Simulation summary

Task: estimate the r2SCAN-D4/SMD//B3LYP-D4 with no outer waters result for the aqueous conversion of [Cu(C3H10N2)(H2O)3]²⁺ (square pyramidal, doublet, ligand bound by 2 amine N) to [Cu(C3H10N2)(H2O)4]²⁺ (octahedral, doublet, ligand bound by 2 amine N) (balanced by liquid water; ligand, in any protonation state: 1,3-diaminopropane) (remark: not checked against measurements; a structure keeps a stray imaginary mode).
Answer: standard-state Gibbs free energy change (25 °C) 0.6 kJ mol⁻¹